Ru2CoNiAl4 (space group R-3m), Mo substituting for Ru, 1 in 8
functional: PBEsol
energy of substitution: 2.3 eV

RuCoNi (space group P3m1), (11-20) surface, 5.2 Å film
functional: MACE-MPA-0 (machine-learned potential)
surface energy per unit area: 2.4 J m⁻²

VTaC (space group #156), neutral vanadium on the Ta site, 27-site supercell, all Δμ = 0 relative to the elemental phases
functional: PBEsol
energy of formation: 0.3 eV

Al₂Se₃ (space group #9), Sb-for-Se substitution (site 1 of 3), 16.7% Sb doping
functional: WC
remark: doubtful
total magnetization of the cell: 0.283 μ_B
largest single-site spin moment (m_max): 0.073 μ_B

NbNaO₃ (space group #161)
functional: PBEsol
ε(0): 52
expt.: NbNaO3 (perovskite, Pbcm): static permittivity 350

WSTe (space group #160), 2D sheet, number of layers: 2
functional: optB88-vdW
remark: doubtful
work function: 3.3 eV

SnGeSb4S3Te5 (space group Pm)
functional: LDA
remark: doubtful: it includes the strain energy of another functional's geometry
mixing energy relative to Ge₂Sb₄S₃Te₅ and Sn₂Sb₄S₃Te₅ in the Pm structure: 8.538 meV atom⁻¹

Al₂CuRh (space group #123), Hg-for-Al substitution, sublattice concentration 1/16
functional: WC
DOS near E_F (about ±0.4 eV): 0.316 states/eV per atom

HfS₂ (space group #122), (110)-oriented surface, 5.8 Å thin film
functional: PBE
remark: doubtful: the cells may differ in a second way, such as a distortion that only some of them made, so their differences needn't come from the stated change
average nearest-neighbor distance ⟨d_NN⟩: 2.422 Å
slab thickness between the outermost nuclei: 3.386 Å
minimum distance between any two atoms: 2.409 Å

GaScAl2B2N6 (space group Cm)
functional: PET-OMAD-S (machine-learned potential)
remark: doubtful: the cell and its end members may not have kept one structure
mixing energy relative to GaAl₃B₂N₆ and GaSc₃B₂N₆ in the Cm structure: -25.17 meV atom⁻¹

MnP-type IrSi (space group #62), (001)-oriented surface, 12.6 Å thin film
functional: PBE
remark: doubtful: it includes the strain energy of another functional's geometry
surface energy per unit area: 2.2 J m⁻²

VCo2Sn (space group Fm-3m)
functional: PBEsol
remark: doubtful: the average over energy may be far from the value at the Fermi level itself, and can even change the other way
spin polarisation near the Fermi level: 47.37 %